Calculations on the trigonal BaAg2S2(11-20) surface [P-3m1] (4.4 Å thick) with HSE06@PBE yield an ionization potential of 4.71 eV. Calculations on a slab model of the (100) surface of ZrO2 (approx. thickness 8 Å, S instead of the outermost O) with SCAN yield an ionization potential of 6.87 eV. Calculations on the rhombohedral HfSiC2(11-20) surface [R3m] (9.8 Å thick) with DFT-PBE yield an ionization potential of 3.72 eV. Calculations on the orthorhombic TiSiO4(110) surface [Imm2] (4.9 Å thick) with LAK yield an ionization potential of 6.39 eV. With vdW-DF-cx, we obtain for the tetragonal Cd2ZnS2Se(100) surface [I-4m2] (8.1 Å thick) an ionization potential of 5.81 eV. With DFT-PBEsol, we obtain for the (100) surface of InGaP2 [Pmn21] (8.0 Å film) an ionization potential of 5.31 eV. With LAK, we obtain for an isolated sheet of rhombohedral Sc2Te3 [R-3m] (2-layer-thick film) an ionization potential of 5.42 eV. Calculations on the (10-11) surface of ilmenite CdTiO3 [R-3] (17.3 Å film) with revPBE yield an ionization potential of 5.75 eV. Experiment gives MgO (Fm-3m) an ionisation energy of 6.7 eV (MIES). Calculations on the rock-salt MgO(001) surface (6.3 Å thick) with DFT-r2SCAN yield an ionization potential of 5.45 eV. Calculations on the rhombohedral Ga3Al2NP4(11-20) surface [R3m] (3.7 Å thick) with DFT-PBEsol yield an ionization potential of 5.91 eV. Calculations on a (010) film of MgZn2O3 (about 15 Å thick ({110} on the underlying cubic axes), with Cd for the outermost Zn) with DFT-HSE06 yield an ionization potential of 6.03 eV. Calculations on the rhombohedral PbCdSSe(11-20) surface [R3m] (10.4 Å thick) with DFT-PBEsol yield an ionization potential of 5.21 eV.